We ran PBE+D3(BJ) on Ga2 N1 P1 [P-6m2, No. 187] and found that its density is 4.599 g/cm³, its mean distance to the nearest neighbour is 2.123 Å, its lattice constant a is 3.677 Å and its mean distance from the Ga site to its 3 nearest neighbours is 2.123 Å.